{"formula": "trisilylamine adsorbed on a free monolayer of h-BN", "case": "coverage 0.74 per nm², intact", "xc": "r2SCAN+rVV10", "closest nonbonded contact between adsorbate Si and surface N [angstrom]": 3.52}